DFT results

rhombohedral InNbF$_6$ in R$\bar{3}$
functional: r2SCAN+rVV10
dn_avg/dP: 36.57 10⁻³ per GPa
max. stress optical coefficient (SOC): 31.82 per TPa
maximum acousto-optic figure of merit M$_2$ for longitudinal waves: 52.96 10⁻¹⁵ s³/kg
Brillouin figure (n⁷p²/ρv)_max: 529 10⁻⁹ m² s/kg

fluorite-type PbF$_2$
functional: r2SCAN+rVV10
dn_avg/dP: 4.02 10⁻³ per GPa
max. stress optical coefficient (SOC): 9.5 per TPa
maximum acousto-optic figure of merit M$_2$ for longitudinal waves: 2.30 10⁻¹⁵ s³/kg
Brillouin figure (n⁷p²/ρv)_max: 58.0 10⁻⁹ m² s/kg

tetragonal TlHCl$_2$ in I4/mcm
functional: r2SCAN
dn_avg/dP: 46.22 10⁻³ per GPa
max. stress optical coefficient (SOC): 9.82 per TPa
maximum acousto-optic figure of merit M$_2$ for longitudinal waves: 79.99 10⁻¹⁵ s³/kg
Brillouin figure (n⁷p²/ρv)_max: 673.2 10⁻⁹ m² s/kg

triclinic Li$_3$PH(BH$_4$) in P1
functional: r2SCAN+rVV10
dn_avg/dP: 20.61 10⁻³ per GPa
max. stress optical coefficient (SOC): 13.79 per TPa
maximum acousto-optic figure of merit M$_2$ for longitudinal waves: 12.2 10⁻¹⁵ s³/kg
Brillouin figure (n⁷p²/ρv)_max: 471 10⁻⁹ m² s/kg

tetragonal LiInO$_2$ in I4$_1$/amd
functional: r2SCAN
dn_avg/dP: -0.18 10⁻³ per GPa
max. stress optical coefficient (SOC): 6.75 per TPa
maximum acousto-optic figure of merit M$_2$ for longitudinal waves: 1.58 10⁻¹⁵ s³/kg
Brillouin figure (n⁷p²/ρv)_max: 39.5 10⁻⁹ m² s/kg

monoclinic RbTl$_2$BS$_3$ in P2$_1$/m
functional: r2SCAN+rVV10
dn_avg/dP: 73.96 10⁻³ per GPa
maximum acousto-optic figure of merit M$_2$ for longitudinal waves: 272.9 10⁻¹⁵ s³/kg
Brillouin figure (n⁷p²/ρv)_max: 3737.5 10⁻⁹ m² s/kg

monoclinic RbSbP$_2$S$_6$ in P2$_1$
functional: r2SCAN+rVV10
dn_avg/dP: 87.96 10⁻³ per GPa
max. stress optical coefficient (SOC): 80.81 per TPa
maximum acousto-optic figure of merit M$_2$ for longitudinal waves: 307.73 10⁻¹⁵ s³/kg
Brillouin figure (n⁷p²/ρv)_max: 2596 10⁻⁹ m² s/kg

NaLi2AlAs2 in I-42d
functional: r2SCAN+rVV10
dn_avg/dP: -9.58 10⁻³ per GPa
max. stress optical coefficient (SOC): 24.98 per TPa
maximum acousto-optic figure of merit M$_2$ for longitudinal waves: 16.58 10⁻¹⁵ s³/kg
Brillouin figure (n⁷p²/ρv)_max: 105.3 10⁻⁹ m² s/kg

triclinic Tl$_4$WMoO$_8$ in P1
functional: r2SCAN+rVV10
dn_avg/dP: 43.21 10⁻³ per GPa
max. stress optical coefficient (SOC): 50.39 per TPa
maximum acousto-optic figure of merit M$_2$ for longitudinal waves: 159.4 10⁻¹⁵ s³/kg
Brillouin figure (n⁷p²/ρv)_max: 920 10⁻⁹ m² s/kg

SrZrO3 in Pnma
functional: r2SCAN+rVV10
dn_avg/dP: 0.19 10⁻³ per GPa
max. stress optical coefficient (SOC): 5.2 per TPa
maximum acousto-optic figure of merit M$_2$ for longitudinal waves: 0.37 10⁻¹⁵ s³/kg
Brillouin figure (n⁷p²/ρv)_max: 38.8 10⁻⁹ m² s/kg

rhombohedral TlSbF$_6$ in R$\bar{3}$
functional: r2SCAN+rVV10
dn_avg/dP: 22.00 10⁻³ per GPa
max. stress optical coefficient (SOC): 13.69 per TPa
maximum acousto-optic figure of merit M$_2$ for longitudinal waves: 21.1 10⁻¹⁵ s³/kg
Brillouin figure (n⁷p²/ρv)_max: 192.3 10⁻⁹ m² s/kg

tetragonal Cs$_2$MgI$_2$Br$_2$ in I4/mmm
functional: r2SCAN+rVV10
dn_avg/dP: 32.08 10⁻³ per GPa
maximum acousto-optic figure of merit M$_2$ for longitudinal waves: 40.7 10⁻¹⁵ s³/kg
Brillouin figure (n⁷p²/ρv)_max: 338 10⁻⁹ m² s/kg

orthorhombic Li$_2$In$_2$SiSe$_4$ in Ibam
functional: r2SCAN+rVV10
dn_avg/dP: 72.10 10⁻³ per GPa
max. stress optical coefficient (SOC): 86.22 per TPa
maximum acousto-optic figure of merit M$_2$ for longitudinal waves: 272.9 10⁻¹⁵ s³/kg
Brillouin figure (n⁷p²/ρv)_max: 2675 10⁻⁹ m² s/kg

rhombohedral FrBiF$_6$ in R$\bar{3}$
functional: r2SCAN
dn_avg/dP: 38.43 10⁻³ per GPa
max. stress optical coefficient (SOC): 16.45 per TPa
maximum acousto-optic figure of merit M$_2$ for longitudinal waves: 42 10⁻¹⁵ s³/kg

orthorhombic Cs$_2$Se$_2$ in Immm
functional: r2SCAN+rVV10
dn_avg/dP: 47.23 10⁻³ per GPa
maximum acousto-optic figure of merit M$_2$ for longitudinal waves: 100.7 10⁻¹⁵ s³/kg
Brillouin figure (n⁷p²/ρv)_max: 705.6 10⁻⁹ m² s/kg

tetragonal RbCuBr$_2$ in P4$_2$/m
functional: r2SCAN+rVV10
dn_avg/dP: 42.00 10⁻³ per GPa
max. stress optical coefficient (SOC): 18.6 per TPa
maximum acousto-optic figure of merit M$_2$ for longitudinal waves: 38.13 10⁻¹⁵ s³/kg
Brillouin figure (n⁷p²/ρv)_max: 273.8 10⁻⁹ m² s/kg